First-principles data

At the PBEsol+DMFT at 600 K with a fixed double counting, paramagnetic level, FeGa2Al6 (P-62m, No. 189) shows an energy gap from paramagnetic DMFT of 0.0 eV, a m*/m_band (DMFT) of 1.50, a Sommerfeld coefficient γ per formula unit from DMFT of 15.0 mJ/(mol K²), a largest unscreened (instantaneous) local moment along one axis within DMFT of 1.65 μ_B and a maximum persistent local moment μ_loc (one Cartesian component, paramagnetic DMFT) of 0.37 μ_B.